Simulation summary

r2SCAN, for its lowest face gives baddeleyite (ZrO2) an E_surf of 1.16 J/m^2 and an ionization potential of the surface of 6.83 eV. r2SCAN, for its lowest face predicts that Hg2CaO2 in #15 has an E_surf of 0.41 J/m^2 and an ionization potential of the surface of 5.69 eV. r2SCAN, for its lowest face gives Pd2Fe in #194 an E_surf of 1.13 J/m^2 and a workfunction ϕ of 4.57 eV. r2SCAN, for its lowest face predicts that Co3GdBaB3F in #129 has an E_surf of 0.70 J/m^2 and a workfunction ϕ of 2.18 eV.